PBEsol on r2SCAN geometries run on interstitially incorporated B in amorphous Zr41Si11N48, starting positions at the largest voids, after relaxation, mean over sites (remark: the same calculation in r2SCAN missed its lab check; a learned potential made the glass; single hops understate the barrier to diffusion) finished: lowest single-hop migration barrier = 1.13 eV, insertion energy at the transition state of the easiest hop, with respect to bulk B = 1.46 eV
r2SCAN meta-GGA run on an extra Bi atom in amorphous Ta75Si25, relaxed from the largest voids, mean over sites (remark: this method missed its lab check; a learned potential made the glass; some hops end in hardly any well; single hops understate the barrier to diffusion) finished: lowest single-hop migration barrier = 2.22 eV, insertion energy at the transition state of the easiest hop, with respect to bulk Bi = 5.13 eV
r2SCAN meta-GGA run on an extra Ga atom in amorphous Hf41Si11N48, relaxed from the largest voids, mean over sites (remark: this method missed its lab check; a learned potential made the glass; single hops understate the barrier to diffusion) finished: lowest single-hop migration barrier = 1.07 eV, insertion energy at the transition state of the easiest hop, with respect to bulk Ga = 2.03 eV
r2SCAN meta-GGA run on interstitially incorporated Be in amorphous TaB2, starting positions at the largest voids, after relaxation, mean over sites (remark: this method missed its lab check; a learned potential made the glass; some hops don't start from their lowest state; other atoms move most in some hops; single hops understate the barrier to diffusion) finished: lowest single-hop migration barrier = 1.34 eV, insertion energy at the transition state of the easiest hop, with respect to bulk Be = 1.31 eV
RPBE on r2SCAN geometries run on an extra K atom in amorphous W36Si14N50, relaxed from the largest voids, mean over sites (remark: the same calculation in r2SCAN missed its lab check; a learned potential made the glass; the glass settled further at some sites; other atoms move most in some hops; single hops understate the barrier to diffusion) finished: lowest single-hop migration barrier = 2.43 eV, insertion energy at the transition state of the easiest hop, with respect to bulk K = 2.96 eV
RPBE on r2SCAN geometries run on interstitially incorporated Pd in amorphous Ru46W28N26, starting positions at the largest voids, after relaxation, mean over sites (remark: the same calculation in r2SCAN missed its lab check; a learned potential made the glass; the glass settled further at some sites; single hops understate the barrier to diffusion) finished: lowest single-hop migration barrier = 1.38 eV, insertion energy at the transition state of the easiest hop, with respect to bulk Pd = 1.94 eV
PBEsol on r2SCAN geometries run on an extra Zr atom in amorphous W2C, relaxed from the largest voids, mean over sites (remark: the same calculation in r2SCAN missed its lab check; a learned potential made the glass; a lower path may be missing; other atoms move most in some hops; single hops understate the barrier to diffusion) finished: lowest single-hop migration barrier = 3.14 eV
r2SCAN meta-GGA run on an extra Be atom in amorphous Ta50N32O18, relaxed from the largest voids, mean over sites (remark: this method missed its lab check; a learned potential made the glass; single hops understate the barrier to diffusion) finished: lowest single-hop migration barrier = 1.08 eV, insertion energy at the transition state of the easiest hop, with respect to bulk Be = 0.22 eV
r2SCAN meta-GGA run on an extra In atom in amorphous Ta40W35Si25, relaxed from the largest voids, mean over sites (remark: this method missed its lab check; a learned potential made the glass; some hops end in hardly any well; single hops understate the barrier to diffusion) finished: lowest single-hop migration barrier = 1.64 eV
r2SCAN meta-GGA run on an extra In atom in amorphous TiSi, relaxed from the largest voids, mean over sites (remark: this method missed its lab check; a learned potential made the glass; other atoms move most in some hops; some hops end in hardly any well; single hops understate the barrier to diffusion) finished: lowest single-hop migration barrier = 1.74 eV, insertion energy at the transition state of the easiest hop, with respect to bulk In = 3.19 eV
r2SCAN meta-GGA run on an extra Zr atom in amorphous Ru80P20, relaxed from the largest voids, mean over sites (remark: this method missed its lab check; a learned potential made the glass; other atoms move most in some hops; single hops understate the barrier to diffusion) finished: lowest single-hop migration barrier = 2.15 eV
r2SCAN meta-GGA run on interstitially incorporated Sn in amorphous TiN, starting positions at the largest voids, after relaxation, mean over sites (remark: this method missed its lab check; a learned potential made the glass; the glass settled further at some sites; single hops understate the barrier to diffusion) finished: lowest single-hop migration barrier = 2.43 eV
PBEsol on r2SCAN geometries run on interstitially incorporated Y in amorphous ZrB2, starting positions at the largest voids, after relaxation, mean over sites (remark: the same calculation in r2SCAN missed its lab check; a learned potential made the glass; the glass settled further at some sites; single hops understate the barrier to diffusion) finished: lowest single-hop migration barrier = 2.64 eV, insertion energy at the transition state of the easiest hop, with respect to bulk Y = 3.91 eV
r2SCAN meta-GGA run on an extra In atom in amorphous Cu50Zr50, relaxed from the largest voids, mean over sites (remark: this method missed its lab check; a learned potential made the glass; some hops don't start from their lowest state; some hops end in hardly any well; single hops understate the barrier to diffusion) finished: lowest single-hop migration barrier = 0.85 eV
RPBE on r2SCAN geometries run on interstitially incorporated Re in amorphous Ta39Al14N47, starting positions at the largest voids, after relaxation, mean over sites (remark: the same calculation in r2SCAN missed its lab check; a learned potential made the glass; some hops end in hardly any well; single hops understate the barrier to diffusion) finished: lowest single-hop migration barrier = 1.24 eV, insertion energy at the transition state of the easiest hop, with respect to bulk Re = 3.54 eV
PBEsol on r2SCAN geometries run on an extra Na atom in amorphous W50Si20N30, relaxed from the largest voids, mean over sites (remark: the same calculation in r2SCAN missed its lab check; a learned potential made the glass; the glass settled further at some sites; single hops understate the barrier to diffusion) finished: lowest single-hop migration barrier = 2.01 eV, insertion energy at the transition state of the easiest hop, with respect to bulk Na = 2.55 eV